Simulation summary

Mo (Im-3m); DFT (r2SCAN); bulk modulus 272 GPa; vs observed: bulk modulus = 267 GPa
cubic perovskite cesium cadmium fluoride (Pm-3m); hybrid DFT (HSE06); calculated bandgap 5.29 eV
AgCuAl2 (Pmm2), +4.5% uniaxial strain along [001], other dimensions held; MACE-MPA-0 (machine-learned potential); strain-induced change in total energy 9.915 meV atom⁻¹; σ (uniaxial, tension positive) 4.048 GPa
antifluorite magnesium germanide; DFT (PBE); calculated lowest direct bandgap 0.955 eV; vs observed: smallest direct gap = 1.64 eV
InLiSe (P4/mmm); DFT-LDA; electronic density of states near the Fermi level (within about 0.2 eV) 0.343 states/eV per atom; avg. Fermi velocity vF 7.224 10⁵ m/s
MgZnAsI (P3m1); DFT-LDA; frequency of the lowest Γ-point optical mode (negative values denote imaginary frequencies) 26.42 1/cm
TlNaI2 (P4/mmm); PET-OMat-S (machine-learned potential); formation energy -0.98 eV/atom
RhNiCu (Fmm2); DFT-LDA (remark: doubtful: it includes the strain energy of another functional's geometry); formation energy 0.25 eV/atom
CuIn2Al3O8 (Cm), (001) plane strained biaxially by +1.6%, remaining dimensions unchanged; SevenNet-l3i5 (machine-learned potential); strain-induced change in total energy 6.141 meV atom⁻¹; ⟨σ∥⟩ (tension positive) 5.253 GPa
TiCoCuAl (P4mm); PW91; electronic density of states near the Fermi level (within about 0.2 eV) 0.707 states/eV per atom; avg. Fermi velocity vF 2.985 10⁵ m/s
HfV4C3 (P63/mmc), uniaxial [0001] strain of +1%; GFN1-xTB (tight binding) (remark: doubtful: it relaxed to a cell whose proportions differ from the given one's by over 8%); strain-induced change in total energy 0.818 meV atom⁻¹; σ (uniaxial, tension positive) 2.060 GPa
CsCu2I3 (Cmcm); DFT (PBEsol); harmonic average of the effective mass of holes over crystal directions 0.886 mₑ